First-principles data

* HfZrS2Te2 (space group C2/m): r2SCAN+D3(BJ) unit-cell parameter b 3.794 Å, length of lattice vector c 12.69 Å, calculated density 6.192 g/cm³, mean distance to the closest neighbouring atom 2.720 Å, mean interatomic distance between sulfur and its 3 nearest neighbouring atoms 2.594 Å
* indium gallium aluminum arsenide InGaAlAs₃ (space group No. 156): r2SCAN meta-GGA a-axis lattice constant 4.114 Å, length of lattice vector c 10.08 Å